* SrNb2O6 (space group P21/c), interstitial Al: the study of a defect in HSE06 (with r2SCAN's lattice and size correction) depth of the deepest CTL from the closest band edge (HSE06 hybrid functional) 0.76 eV
* Co2 O7 Ra3 (space group P2/c): r²SCAN net magnetization 0.00 μ_B/atom
* Cr7 O24 P6 (space group P-1): r2SCANh calculated energy gap 1.52 eV
* CuCdGaS3 (space group Cm): r2SCAN+rVV10 mass density 4.64 g/cm³, energy above the convex hull of competing phases 27 meV/atom, cohesive energy per atom 3.66 eV per atom
* Al7 O48 Ta16 Zr1 (space group Fmmm): r²SCAN B0 254 GPa
* Al1 In1 N2 (space group Pna21): G0W0 with spin-orbit coupling calculated energy gap 3.07 eV [experiment: Al0.5In0.5N (alloy, wurtzite, P63mc): optical gap = 2.56 eV (film, sputtered on sapphire, degenerate n-type 10^20-10^21 cm-3, Burstein-Moss shifted)]
* As1 Ga1 O1 Sr1 (space group Cmcm): r2SCAN+rVV10 net magnetization 0.00 μ_B/atom
* Bi2 Ni1 O6 (space group P42/mnm): HSE atomic volume 12.4 Å³ per atom
* niobium indium carbide MAX phase (space group P63/mmc): r²SCAN net magnetization 0.00 μ_B/atom
* ZrCu (space group P21/m): r2SCAN+rVV10 atomic volume 17.2 Å³ per atom
* thallium monosulfide (TlS) (space group R-3m): r²SCAN mass density 7.76 g/cm³, energy above the convex hull of competing phases 26 meV/atom, cohesive energy per atom 2.82 eV per atom, density of states at the Fermi level 0.05 per eV per atom [experiment: TlS (tetragonal, I4/mcm): density = 7.61 g/cm³]
* Al2 Ca1 Zn2 (space group I4/mmm), (112) facet: r2SCAN+rVV10 γ_surf 1.17 J/m²
* Hg1 K2 Sn1 Te4 (space group I-42m), neutral Hg vacancy (V(Hg)), Hg-rich: r2SCAN+rVV10 formation energy E_f 1.96 eV
* Sr2MgTeO6 (space group I4/m): r2SCAN+U, scaled to measurement r2SCAN+U-derived photon energy of Mn(II) emission 1.99 eV
* ScWOs (space group Imma): r2SCAN+rVV10 heat of formation -0.24 eV per atom
* PtPb (space group P63/mmc), (11-20) surface: r²SCAN γ_surf 0.81 J/m²
* Be2 F8 Pb1 Tl2 (space group R-3m), (11-20) facet, against: GaAs: HSE06, as a correction to r2SCAN+rVV10 (remark: the crystal distorts in a learned potential) HSE06 ionisation potential (IP) 8.06 eV, electron affinity χ calculated with HSE06 2.39 eV
* Na1 Sc1 Se2 (space group R-3m): r2SCAN+rVV10 mass density 4.16 g/cm³, energy above the convex hull of competing phases -144 meV/atom, cohesive energy per atom 4.53 eV per atom
* Cd2 O3 Zn1 (space group Cmc21), (010) facet: the study of adsorption in HSE06 (starting from r2SCAN's structures) (remark: at this coverage) ΔE_H* (HSE06) -0.736 eV
* PZT 50/50 (Pb2ZrTiO6) (space group P4mm): r²SCAN mass density 7.82 g/cm³, energy above the convex hull of competing phases 21 meV/atom, cohesive energy per atom 5.93 eV per atom
* Ba1 La3 Te4 (space group R-3m): r2SCAN+rVV10 mass density 6.20 g/cm³, energy above the convex hull of competing phases 13 meV/atom, cohesive energy per atom 5.01 eV per atom, density of states at the Fermi level 0.58 per eV per atom
* Ta2 W1 (space group I4/mmm): r²SCAN mass density 17.53 g/cm³, energy above the convex hull of competing phases -1 meV/atom, cohesive energy per atom 8.04 eV per atom, density of states at the Fermi level 0.89 per eV per atom
* Cr7 Nb6 (space group R-3m), (01-15) facet, NSP calculation: GGA-PBEsol γ_surf 3.05 J/m²
* Mg15PdS16 (space group I4/mmm), no spin: r2SCANh calculated energy gap 1.35 eV
* Ir1 Pt15 Se16 (space group Fmmm): r²SCAN atomic volume 21.6 Å³ per atom
* Ag3 O4 Sb1 (space group P4122): r²SCAN mass density 7.58 g/cm³, energy above the convex hull of competing phases 6 meV/atom, cohesive energy per atom 3.59 eV per atom
* Be2 Te3 Zn1 (space group Cc), (010) facet: r²SCAN valence band maximum below the vacuum level 5.44 eV
* Ba3 Bi1 Na1 O6 (space group R-3c): HSE calculated energy gap 3.51 eV
* Ag16 Ge8 Mg7 O32 Pb1 (space group I-4): HSE calculated energy gap 1.57 eV
* Ca1 In4 Ni1 (space group Cmcm): r²SCAN B0 62 GPa
* rock-salt hafnium nitride (space group Fm-3m), (210) facet: r2SCAN+rVV10 γ_surf 2.66 J/m²
* B2 Ge1 Ni5 O10 (space group Pmc21): r2SCAN+U mass density 5.44 g/cm³, energy above the convex hull of competing phases 48 meV/atom